Computed values

Calculations on O substituting for N (site 1 of 4) in Sc7AlN8 [Pmmm] (1 in 16) with HSE yield a theoretical largest gap near EF of 1.053 eV and a theoretical E_LUMO − E_HOMO of 0.000 eV.